Calculated properties

We ran ωB97X-D3(BJ) on the transition state of the gas-phase protolysis Co(EtCp)2 + HI → Co(EtCp)I + EtCpH (doublet path, step 2 of 2; EtCpH: 1-ethylcyclopentadiene) and found that its d(H–C) for the bond formed by the reaction is 1.10 Å and its Mayer bond order of the H–C bond formed in the reaction is 0.86.

When a Pd_i center in rhombohedral bismuth triselenide (space group R-3m) (growth conditions chosen to minimise the dopant's formation energy, Pd chemical potential -0.36 eV referenced to the element) is calculated with r2SCAN+rVV10 with HSE06 band edges (remark: a lower state may be missing; not checked against measurements), the formation energy at the VBM for charge state +3 is 0.27 eV, the formation energy at the VBM for charge state +2 is 0.27 eV, the formation energy at the VBM for charge state +1 is 0.50 eV, the formation energy at the VBM for charge state 0 is 0.95 eV and the energy of defect formation with the Fermi level at the gap centre is 0.90 eV.